First-principles data

P2S7 in P2_1/c, As substitutional on S, site 4e at 0.4 0.74 0.66 by DD-RSH-CAM => trap level Et − Ev (+/0) 1.20 eV, donor ionization energy (+/0) 2.50 eV, acceptor ionization energy (0/-) 2.44 eV, trap depth Ec − Et (0/-) 1.26 eV